We ran rev-vdW-DF2 on the (100) surface plane of In2STe2 (Imm2, No. 44) (8.7 Å thick layer) and found that its E_vac − E_VBM is 5.52 eV.
We ran PBE0@PBE on a sheet of In6TeS3Se2 (Cm) (2 layers) (remark: doubtful) and found that its E_vac − E_VBM is 6.62 eV.
When the (010) surface plane of YbH2O2Cl (P2_1/m, No. 11) (5.3 Å thick layer) is calculated with SOGGA (remark: 4f levels left out), the E_vac − E_VBM is 7.10 eV.
We ran r2SCAN on the (11-20) surface plane of ordered Ba0.5Sr0.5ZnSi0.5Sn0.5 (P3m1, No. 156) (8.9 Å thick layer) and found that its E_vac − E_VBM is 3.41 eV.
When the (010) surface of Ca2MgWN4 (Pmn21) (12.8 Å film) is calculated with HSE06, the E_vac − E_VBM is 3.59 eV.
We ran PBEsol on the (010) surface plane of GaAl2Sb3 (Cc, No. 9) (19.5 Å thick layer) and found that its E_vac − E_VBM is 4.72 eV.
When the (11-20) surface plane of ordered Ge0.5Si2.5C (P3m1, No. 156) (8.4 Å thick layer) is calculated with mBEEF, the E_vac − E_VBM is 4.87 eV.
When the (100) surface plane of BaMgS2 (Pnma, No. 62) (10.7 Å thick layer) is calculated with HISS+SOC, the E_vac − E_VBM is 6.09 eV.
When the (110) surface of MgCu2SiS2Se2 (Fmm2) (5.5 Å film) is calculated with PBEsol, the E_vac − E_VBM is 5.86 eV.
When a film, in (11-20) orientation, of Cs2KI3 (around 10 Å thick, {110} surface in the parent cubic setting, substitutional Tl on the outermost Cs sites) is calculated with PBEsol, the E_vac − E_VBM is 5.57 eV.
We ran HSE06 on the (010) surface plane of ordered Sc0.2In0.8N (Cm, No. 8) (7.0 Å thick layer) and found that its E_vac − E_VBM is 5.31 eV.
When the (100) surface plane of Cr2MnZnF8 (C2/m, No. 12) (6.8 Å thick layer) is calculated with HSE06 (remark: not the ground state), the E_vac − E_VBM is 4.08 eV.
We ran PBEsol on the (010) surface plane of monoclinic ruthenium tetraphosphide (9.3 Å thick layer) and found that its E_vac − E_VBM is 5.18 eV.
We ran GAM on the (100) surface plane of potassium cuprate(III) (Cmcm, No. 63) (11.2 Å thick layer) and found that its E_vac − E_VBM is 3.66 eV.
We ran HSE06+D3 on an ultrathin sheet of ordered Hf0.25Zr0.5Ti0.25S2 (P2, No. 3) (1-layer slab) and found that its E_vac − E_VBM is 6.88 eV.
When the (010) surface plane of CaBiO2Cl (P2_1/m, No. 11) (10.2 Å thick layer) is calculated with r2SCAN, the E_vac − E_VBM is 5.67 eV.
We ran r2SCAN+D3(BJ) on the (010) surface plane of In2AlNP2 (Imm2, No. 44) (9.8 Å thick layer) and found that its E_vac − E_VBM is 4.63 eV.
We ran r2SCAN on the (100) surface plane of CdGaNO (Pca2_1, No. 29) (11.6 Å thick layer) and found that its E_vac − E_VBM is 5.52 eV.
When the (110) surface plane of BeCN2 (I-42d, No. 122) (13.6 Å thick layer) is calculated with r2SCAN+D4, the E_vac − E_VBM is 6.81 eV.
We ran PBEsol on the (11-20) surface plane of InGa3BP5 (R3m, No. 160) (3.8 Å thick layer) and found that its E_vac − E_VBM is 5.45 eV.
When a (110) film of TiNiGe (about 8 Å thick (on the ordered crystal's own axes)) is calculated with rMS-RPBEl, the E_vac − E_VBM is 3.96 eV.
When the (010) surface plane of ordered Hf0.5Ti0.5SiO4 (Immm, No. 71) (9.4 Å thick layer) is calculated with HSE06, the E_vac − E_VBM is 8.57 eV.
When the (001) surface plane of cadmium diarsenide (P4_12_12, No. 92) (10.3 Å thick layer) is calculated with PBEsol, the E_vac − E_VBM is 4.61 eV.
We ran HSE06 on the (100) surface plane of CdHg2SSe2 (Cmc2_1, No. 36) (12.8 Å thick layer) and found that its E_vac − E_VBM is 6.16 eV.